Computed values

Q: What does DFT (PBE) give for rhombohedral Sr5I2O12 (space group R-3, rhombohedral) (NSP calculation)?
A: The volume is 15 Å³ per atom.

Task: estimate the HSEsol result for chalcopyrite zinc germanium diphosphide.
Answer: calculated least direct gap 1.91 eV, density 4.24 g/cm³ and energy above competing phases -37 meV/atom
In the lab, it shows a smallest direct gap of 2.37 eV (chalcopyrite, 298 K) and a density of 4.04 g/cm³ (chalcopyrite, 298 K).